Simulation summary

| formula | space group | system | theory | remark | result |
|---|---|---|---|---|---|
| Hf2Zr7 | P-62m | Ta incorporated on the Zr sublattice (11-fold site), site fraction 1/21 | DFT-PBEsol | - | average DOS within approximately ±0.4 eV of the Fermi level 1.172 states/eV per atom |
| Ba5Mg4In4 | P-1 | neutral vacancy on the Ba sublattice (4-fold site), 26-site supercell | MGGAC | - | average DOS within approximately ±0.4 eV of the Fermi level 0.721 states/eV per atom |
| LaFe2Ga9 | P6/mmm | neutral Ga interstitial, 24-atom cell | vdW-DF-C09 | - | average DOS within approximately ±0.4 eV of the Fermi level 0.354 states/eV per atom |
| Mn2CoSi | Pmmm | Ge incorporated on the Si sublattice, site fraction 1/8 | DFT-r2SCAN | doubtful | average DOS within approximately ±0.4 eV of the Fermi level 0.455 states/eV per atom; near-E_F spin polarization 87.66 %; total spin moment per cell 24 μB; largest atomic spin magnetic moment 3.308 μB |
| Ti3IrRhIn3 | P3 | - | DFT-PBEsol | - | average DOS within approximately ±0.4 eV of the Fermi level 0.611 states/eV per atom |
| RhPd3Ge4 | Pm | neutral Rh-on-Ge antisite (site 1 of 4), 32-atom cell | DFT-PBEsol | - | average DOS within approximately ±0.4 eV of the Fermi level 0.427 states/eV per atom |
| TiRh2Ni | P4/mmm | - | DFT-r2SCAN | - | average DOS within approximately ±0.4 eV of the Fermi level 0.843 states/eV per atom |
| Y8GaP3Se4 | R-3m | Cl substituting for Se (site 2 of 2), 1 in 8 | DFT-HSE06 | - | average DOS within approximately ±0.4 eV of the Fermi level 0.269 states/eV per atom |
| TiMo3Se8 | Pmm2 | P substituting for Se (site 3 of 4), 1 in 16 | DFT (LDA) | - | average DOS within approximately ±0.4 eV of the Fermi level 0.480 states/eV per atom |
| La3Pt4 | R-3 | - | r2SCAN-L | - | average DOS within approximately ±0.4 eV of the Fermi level 0.511 states/eV per atom |
| Pd6AuSn12 | R-3 | - | DFT-r2SCAN | doubtful | average DOS within approximately ±0.4 eV of the Fermi level 0.460 states/eV per atom |
| Ag3AsO4 | P-43n | Na incorporated on the As sublattice, site fraction 1/4 | DFT-PBEsol | - | average DOS within approximately ±0.4 eV of the Fermi level 0.439 states/eV per atom |